Simulation summary

Crystal  Case  Functional  Remark  Stiffness coefficient C44 [GPa]  Stiffness coefficient C55 [GPa]  Stiffness coefficient C66 [GPa]
polar orthorhombic Hf0.5Zr0.5O2 (space group 29) with cation-site Ga at 6.25% and compensating O vacancies on 1.56% of the O sublattice  single-domain (001) epitaxial film at -3% in-plane biaxial strain, single Hf15Zr15Ga2O63 SQS, 1 ∥ long axis, 3 ∥ polarization defined relative to the fluorite phase  GGA-PBEsol  not checked against measurements  74  80  128
polar orthorhombic HfO2 (space group 29) with cation-site Ca at 6.25% and compensating O vacancies on 3.12% of the O sublattice  mechanically free, single Hf30Ca2O62 SQS, monodomain, long axis as 1, polarization as 3, sign of P taken from the fluorite reference  HSE  not checked against measurements  89  75  110
polar orthorhombic (Pca21) ZrO2 with Ta on 12.5% of the cation sites and N on 6.25% of the anion sites  stress-free, one quasi-random Zr28Ta4O60N4 cell, single domain, axis 1 the long one and 3 along the polarization as counted from fluorite  r²SCAN  not checked against measurements  86  84  120
orthorhombic Pca2₁ Hf0.5Zr0.5O2  single-domain (011) epitaxial film at -2% in-plane biaxial strain, single Hf16Zr16O64 SQS, 1 ∥ long axis, 3 ∥ polarization defined relative to the fluorite phase  r²SCAN  not checked against measurements  91  99  141
polar orthorhombic HfO2 (space group 29) with cation-site Y at 6.25% and compensating O vacancies on 1.56% of the O sublattice  single-domain (001) epitaxial film at 0% in-plane biaxial strain, single Hf30Y2O63 SQS, 1 ∥ long axis, 3 ∥ polarization defined relative to the fluorite phase  GGA-PBEsol  not checked against measurements  85  81  118
ZrO2:Sn (polar orthorhombic, Pca2_1) with Sn on 3.12% of cation sites and 1.56% of O sites vacant, the vacancies uncompensated  mechanically free, single Zr31SnO63 SQS, monodomain, long axis as 1, polarization as 3, sign of P taken from the fluorite reference  r2SCAN+rVV10  not checked against measurements  83  83  116
Hf0.5Zr0.5O2:Ge (polar orthorhombic, Pca2_1) with Ge on 6.25% of cation sites and 1.56% of O sites vacant, the vacancies uncompensated  mechanically free, single Hf15Zr15Ge2O63 SQS, monodomain, long axis as 1, polarization as 3, sign of P taken from the fluorite reference  r2SCAN+rVV10  not checked against measurements  82  78  114
polar orthorhombic (Pca21) Hf0.5Zr0.5O2 with Lu on 3.12% of the cation sites and Ta on 3.12% of the cation sites  stress-free, one quasi-random Hf15Zr15LuTaO64 cell, single domain, axis 1 the long one and 3 along the polarization as counted from fluorite  GGA-PBEsol  not checked against measurements  86  87  126